formula & symmetry & case & theory & remark & result \\
\hline
4H-SiC & - & titanium–arsenic complex (Ti$_{Si}$–As$_{Si}$), ground-state configuration in each charge state & HSE & the pair may not be bound; not checked against measurements & trap level E$_t$ − E$_v$ (0/+) 2.48 eV; dε(+1/0)/dP, referenced to the VBM 12 meV/GPa; pressure derivative of the (+1/0) level depth below the conduction-band minimum -10 meV/GPa \\
W & Im-3m, #229 & molybdenum impurity atom on the (110) facet, stepped (5 4 -1) surface without reconstruction, 11.6 Å terraces, steps parallel to [1-11], one step-edge W replaced by Mo every 8.2 Å along the step & GGA-PBEsol & - & vertical distance above the unrelaxed step edge -0.15 angstrom; lateral distance from the unrelaxed step edge (positive towards the lower terrace) -0.12 angstrom; nearest Mo–W separation 2.54 angstrom \\
the aqueous cleavage of the Ga-O bond of Ga(OH)F(H2O)-OGa(OH)2(H2O) (a cluster model of Ga2O3) by H3PO4 & - & 3 further explicit waters, etchant at 1 mol/L, a path on which the metal first binds the new group & r2SCAN-D4/SMD//B3LYP-D4 & this method missed its lab check; the change with temperature is unreliable; the metal has fewer neighbors than in many solids, so may react far more easily than its film; the metal may hold too few waters; ωB97M-V's barriers on metals are below measured ones; forms with a further bridge, which can be much lower, were left out & log10 k (Eyring, per bond, k in s⁻¹, 80 °C, 1 M etchant) 5.1; log10 k (Eyring, per bond, k in s⁻¹, 160 °C, 1 M etchant) 6.5 \\
single Na atom on unsupported pristine trigonal-prismatic (1H) monolayer WSe$_2$ at 2% equibiaxial tensile strain & - & - & RPBE on r2SCAN+rVV10 geometries & not checked against measurements & E$_b$ for penetration through the sheet, from the landing site 5.16 eV \\
zircon-type ZrSiO$_4$ & - & carbon in an interstitial position (C$_{i}$) & r2SCAN with HSE06 band edges & a lower state may be missing; the host's gap may be too narrow & trap level E$_t$ − E$_v$ (0/2+) 3.07 eV; trap depth E$_c$ − E$_t$ (0/2+) 3.38 eV; trap level E$_t$ − E$_v$ (−/0) 3.94 eV; trap depth E$_c$ − E$_t$ (−/0) 2.51 eV; trap level E$_t$ − E$_v$ (2−/−) 4.48 eV; trap depth E$_c$ − E$_t$ (2−/−) 1.97 eV \\
Ge on Ga's site near the interface of amorphous Al2O3 on amorphous InGaZnO4 & - & 0.2 Å into the amorphous InGaZnO4 from interface 2, at a site bonded to 5 O & HSE & one site in one model; shallow levels aren't counted & Fermi-level-independent charge state in the band gap of amorphous InGaZnO$_4$ 1 e \\
ZnSe (F-43m) with In on 3.12% of the Zn sites (6.9×10²⁰ cm⁻³) & - & periodic array of neutral dopants, at the undoped r2SCAN lattice & r²SCAN & not checked against measurements & average relative lattice constant change expected on relaxing the supercell 0.487 %; doping-induced linear strain coefficient β (ε = βN) 7.08 Å³; calculated energy gap change attributable purely to doping-induced lattice strain -0.063 eV \\
AlSb & F-43m, #216 & decohesion between adjacent (111) planes & r²SCAN & this method missed its lab check; the clean faces are a reconstruction, which may need heat to form; may depend on the slab's thickness; leaves out plastic flow and lattice trapping & mode I critical stress intensity factor from the Griffith criterion, minimized over crack-front directions 0.373 MPa m^0.5; ideally brittle (Griffith) mode I toughness, maximised over crack front orientation 0.376 MPa m^0.5 \\
ScAl & Pm-3m, #221 & indium diffusion via vacancies, begun from In on an Sc site and an Sc vacancy, lowest pair configuration with In relocated to an Al site & r²SCAN & - & net Bader charge of the In atom in the transition state -0.61 e; local magnetic moment on In in the transition state 0 μB; V$_{rel}$ (saddle point) 1.4 Å³; shortest In–Al separation in the transition-state geometry 2.85 angstrom; shortest In–Sc separation in the transition-state geometry 3.02 angstrom \\
hydroxylated anatase TiO$_2$(001) slab with 4.7 terminally bound OH per nm² of surface & - & Si atom (bonded to N and 3 C) of intact adsorbed trimethyl(pyrrolidino)silane, at a coverage of 0.78/nm² & r2SCAN ΔSCF on r2SCAN+rVV10 geometries & its lab check passed, but had no case like this; the real surface's full reconstruction is left out; at best metastable, as a reacted form is lower & Si 2p3/2 binding energy (referenced to the vacuum level of the adsorbate-free surface, calibrated to one measured line) 105.89 eV \\
amorphous Al$_2$O$_3$ surface at a coverage of 7.2 OH per nm² & - & O atom (bonded to C and Hf, and to Al of the surface) of intact adsorbed Hf(OiPr)4, at a coverage of 0.45/nm² & PBEsol ΔSCF on r2SCAN+rVV10 geometries & not checked against measurements; one small patch, and a learned potential made the glass; the surface is metastable, as it has a lower form & core-level O 1s binding-energy shift (relative to O bonded to C and Hf in gaseous Hf(OiPr)4) -0.16 eV \\
HF-exposed β-Si$_3$N$_4$(10-10) with 4.5 NH$_2$/nm² and 4.5 NH/nm², after 4.5 HF/nm² had adsorbed & - & removal of one surface atom as NH3(g), A = 1.32 nm² per surface cell & rev-vdW-DF2//r2SCAN+rVV10 & not checked against measurements; an upper bound & energy required for removal at the least strongly held site found, any ligands being taken from the surface 0.48 eV \\
interfacial diffusion of C at the Cu(111)/W(110) coincidence interface & - & commensurate 10:8 supercell, rotated 5.3°, with W strained -0.3%/-2.3% & r²SCAN & this method missed its lab check; an idealized interface & energy of the segregated solute minus that at its most stable site in bulk Cu -1.92 eV \\
HfZrO4 & Pc & Al on Hf's site next to interstitial H, polar orthorhombic phase, Hf and Zr in alternate (001) planes, charge +1, spin 1/2, about C1 symmetry, nucleus: O with 1 H at 0.98 Å, 1 Al at 1.94 Å, 1 Zr at 2.43 Å and 1 Hf at 2.59 Å, 2.48 Å from the atom with the most spin & r2SCAN on HSE06 geometries & a lower, rearranged state exists; in a test radical the isotropic part was over 25% off the all-electron value & Fermi contact hyperfine coupling a$_{iso}$ of ¹⁷O -24.6 MHz; A$_{dip}$(¹⁷O) (A∥ = A$_{iso}$ + 2A_dip) -13.9 MHz \\
HfO$_2$ & Pca2$_1$, #29 & titanium–silicon complex (Ti$_{Hf}$–Si$_{Hf}$), charge -3, spin 3/2, about C1 symmetry, nucleus: O with 3 Hf at 2.08 to 2.14 Å, 5.76 Å from the atom with the most spin & PBEsol on HSE06 geometries & a state with opposed spins is lower; the ground state is unsure; the electron may be partly the host's own & Fermi contact hyperfine coupling a$_{iso}$ of ¹⁷O -13.6 MHz; A$_{dip}$(¹⁷O) (A∥ = A$_{iso}$ + 2A_dip) -1.33 MHz; ¹⁷O quadrupolar coupling constant C$_Q$ -1.15 MHz; spin density integrated over the atom's Voronoi cell 0.048 electrons \\
WCl$_6$* → WCl$_5$* + Cl* on the Si-terminated tetragonal WSi$_2$(112) surface with 4.8 CH$_3$/nm² preadsorbed & - & lateral cell area: 1.24 nm² & r2SCAN+rVV10//rev-vdW-DF2 & the same calculation in rev-vdW-DF2 missed its lab check on clean surfaces' barriers; the barrier may be too high, as the path starts above the reactants' lowest state; the layer rearranges into a higher form than its reference, and a lower one may exist; it binds differently on the clean surface & ΔE$_{TS}$ relative to the clean surface (gas-phase reference for both) 2.41 eV \\
rearranged form of amorphous SiO2 with OH, then modified (added HCl: 1.4 per nm²) & - & recoil ejection of H2O from the surface, kick along the outward normal to the group H2O as a whole, which has no covalent bonds to the surface and whose O lies 2.30 Å below the highest atom, 1.45 nm² cell at 0 K, one trajectory after a recoil of 1.096 eV & r2SCAN molecular dynamics & may be off, as the trajectory didn't conserve energy well; a learned potential made the glass & highest force resisting detachment of H$_2$O from the surface 0.33 eV/Å; outward z-displacement of H$_2$O at the point of maximum force 1.99 angstrom; polar emission angle of H$_2$O on clearing the surface 31 °; lateral kinetic energy of H$_2$O as it clears the surface 0.11 eV; internal kinetic energy of H$_2$O at the moment of escape 0.01 eV; slab kinetic energy at the moment of H$_2$O escape 0.03 eV \\
monoclinic ZrO$_2$ & - & substitutional palladium impurity at the zirconium site (Pd$_{Zr}$), charge -1, spin 1/2, about C1 symmetry, nucleus: Zr with 7 O at 2.00 to 2.32 Å, 3.94 Å from the atom with the most spin & r2SCAN on HSE06 geometries & - & spin density integrated over the atom's Voronoi cell 0.012 electrons \\
Sr/Ta co-doped tetragonal HfO$_2$ (P42/nmc) with 3.12% Sr and 6.25% Ta on the cation sites & - & unstressed, disorder represented by a single Hf$_{29}$Ta$_2$SrO$_{64}$ quasirandom cell & r2SCAN+rVV10 & the tetragonal cell is distorted, and is tetragonal only on average & effective coordination number of tantalum 5.7; mean bond length of tantalum atoms 1.981 angstrom; effective coordination number of hafnium 6.8; mean bond length of hafnium atoms 2.139 angstrom; effective coordination number of strontium 8.0; mean bond length of strontium atoms 2.430 angstrom \\
α-NbO$_2$ & - & silver in an interstitial position (Ag$_{i}$) & r²SCAN & - & closest silver–oxygen distance, charge state +1 2.15 angstrom \\
clean Si(001)-2×1 & - & band of the Si-Cl stretch of Cl bonded to Si (one mode per cell) at the reacting site after the step SiH3Cl(g) → SiH2Cl* + H* (at neighbouring atoms of two dimers in one row (bare Si and bare Ge)), 2.4 nm² cell & r2SCAN+rVV10 & not checked against measurements; the product may have lower forms & I$_{IR}$ per cell (E ⊥ surface) 14 km/mol \\
Ti(CH$_3$CH(CH$_3$)O)4* → Ti(CH$_3$CH(CH$_3$)O)3* + CH$_3$CH(CH$_3$)O* on Si-terminated C54-TiSi$_2$(111) with 13.2 H nm⁻² preadsorbed & - & lateral cell area: 1.82 nm² & optB88-vdW//rev-vdW-DF2 & the same calculation in rev-vdW-DF2 missed its lab check on clean surfaces' barriers; the layer has a lower arrangement that the search missed; the saddle has no imaginary mode on a rigid slab; the surface itself rearranges; the search may have missed a lower arrangement of the layer; may include a further rebuilding of the surface; any barrier to entering the layer is left out & energy of the activated complex relative to the reactant in the gas phase -0.85 eV \\
gaseous PbOF2 & - & name: difluorooxolead & binary-encounter-Bethe (BEB) theory on Hartree-Fock orbitals with an ωB97M-V threshold & not checked against measurements; too low, as an outer core shell is left out & rate coefficient for ionization by electron impact (Maxwell–Boltzmann distribution, k_BT_e = 2 eV) 8.3e-17 m³/s; rate coefficient for ionization by electron impact (Maxwell–Boltzmann distribution, k_BT_e = 3 eV) 8e-16 m³/s; rate coefficient for ionization by electron impact (Maxwell–Boltzmann distribution, k_BT_e = 5 eV) 6.1e-15 m³/s; rate coefficient for ionization by electron impact (Maxwell–Boltzmann distribution, k_BT_e = 10 eV) 3.7e-14 m³/s \\
amorphous oxide of In and Ga in the atomic ratio 1:1 & - & In atom (bonded to 5 O; 3.10 Å from the defect) at interstitial H (charge +1; as a hydroxyl; nearest metals Ga at 2.5 Å, In at 2.7 Å, In at 2.7 Å, Ga at 2.8 Å and In at 3.1 Å) & r²SCAN & such values missed their lab check, which had only other elements; a learned potential made the glass; the sign means little, as η is near 1 & indium-115 quadrupolar coupling C_Q 264 MHz; η$_Q$ 0.95 \\